Calculated properties

HSE predicts that a sheet of BiSbSeTe2 has a calculated largest energy gap near the Fermi level of 1.054 eV and a calculated ε(lowest unoccupied) − ε(highest occupied) of 1.054 eV.
HSE06@PBE predicts that In2Al5Ga3N10 [Pm] has a calculated bandgap energy of 2.6 eV.
r²SCAN gives the (010) surface plane of Al<sub>3</sub>NPAs [Imm2] (7.4 Å slab) a surface energy of 0.8 J m⁻².
r²SCAN+rVV10 gives Ge<sub>2</sub>Sb<sub>4</sub>SeTe<sub>7</sub> [Cm] a mean atomic volume of 31 Å^3/atom.
r²SCAN gives a Ta<sub>i</sub><sup>0</sup> center in Ta<sub>3</sub>NbN<sub>4</sub>O<sub>4</sub> [Cm] (36-atom supercell, referenced to the pure elements) an E<sub>form</sub> of 1.7 eV.
GGA-PBEsol gives a Zn<sub>Ag</sub> center in Zr<sub>3</sub>Ag [P4/mmm] (-1% biaxial strain in the (001) plane, 1/8 doping) a near-Fermi-level density of states (DOS, window half-width ≈ 0.4 eV) of 1.171 states/eV per atom.
HSE predicts that a Ga<sub>Ge</sub> center in α-quartz germanium(IV) oxide [P3<sub>1</sub>21] (doped with 16.7% gallium) has a total spin magnetic moment of the cell of 1 μB.
r²SCAN gives the (11-20) surface plane of ScInAl<sub>2</sub>N<sub>4</sub> [P3m1] (6.6 Å slab) a calculated smallest direct gap of 1.865 eV.
GGA-PBEsol gives an In<sub>i</sub><sup>0</sup> center in In<sub>3</sub>GaP<sub>3</sub>Sb [Pm] (supercell of 32 atoms) (remark: doubtful) a total spin magnetic moment of the cell of 0.300 μB and a maximum spin magnetic moment on a single atom of 0.033 μB.
GGA-PBE gives the (11-20) surface of InAlN2 [P3m1] (6.7 Å film) a CBM depth below vacuum of 4.3 eV.
DFT-LDA gives bismuth selenide iodide [Pnma] a calculated bandgap energy of 1.4 eV. When BiSeI (Pnma) is measured, the band gap is 1.32 eV (SbSI type).
HSE predicts that the (100) surface plane of ScIn<sub>2</sub>N<sub>3</sub> [Cmc2<sub>1</sub>] (16.0 Å slab) has a valence band maximum below the vacuum level of 6.1 eV.
GGA-PBE gives Se substituting for N in willemite-II Si3N4 [I-43d] (1 in 16) (remark: doubtful) a total spin magnetic moment of the cell of 0.481 μB and a maximum spin magnetic moment on a single atom of 0.024 μB.
GGA-PBEsol gives a (100) surface slab of Fe<sub>2</sub>Co<sub>4</sub>Ni (film thickness ~10 Å, plane indexed on the ordered lattice, Pt replacing the outermost Co atoms) a near-Fermi-level density of states (DOS, window half-width ≈ 0.2 eV) of 1.011 states/eV per atom, a spin polarization around the Fermi energy of -53.54 % and a maximum spin magnetic moment on a single atom of 2.761 μB.
DFT-LDA gives the (100) surface of TiMoN [I-4m2] (6.4 Å film) an E<sub>vac</sub> − E<sub>F</sub> of 4.2 eV.
HSE06@PBE predicts that the (100) surface plane of SrCa<sub>2</sub>F<sub>6</sub> [I4/mmm] (3.9 Å slab) has a CBM depth below vacuum of 1.1 eV.
r²SCAN gives the (10-10) surface plane of NbTa<sub>2</sub>O<sub>6</sub> [P-3m1] (9.4 Å slab) a calculated bandgap energy of 0.0 eV.
WC predicts that a (010) film of PbCO3 (about 8 Å thick, with S for the outermost O) has a calculated smallest direct gap of 2.220 eV.
r²SCAN gives a Sc<sub>In</sub><sup>0</sup> center in Sc<sub>2</sub>InAlN<sub>4</sub> [P2/m] (supercell of 32 atoms) an average outward relaxation of the first-neighbor shell around the defect of -0.041 angstrom and a maximum host-atom displacement of 0.050 angstrom.
r²SCAN predicts that a F<sub>N</sub> center (site 1 of 3) in Zr<sub>6</sub>CN<sub>3</sub> [R3] (sublattice concentration 1/9) (remark: doubtful: it includes the strain energy of another functional's geometry) has a substitutional energy of -0.5 eV.
GGA-PBE predicts that a Si<sub>P</sub> center in InAlPSb [R3m] (sublattice concentration 1/7) (remark: doubtful) has a substitutional energy of 1.5 eV.
HSE predicts that TiSiO4 [P2] has a calculated largest energy gap near the Fermi level of 5.210 eV and a calculated ε(lowest unoccupied) − ε(highest occupied) of 5.210 eV.
SCAN predicts that the (10-10) surface of wurtzite GaAs [P63mc] (13.7 Å film) has a valence band maximum below the vacuum level of 5.1 eV. Experimentally, GaAs (F-43m) has an ionisation energy of 5.56 eV.
GGA-PBEsol gives SnSi<sub>2</sub>N<sub>4</sub> [Pm] a ΔH<sub>f</sub> of -0.6 eV per atom.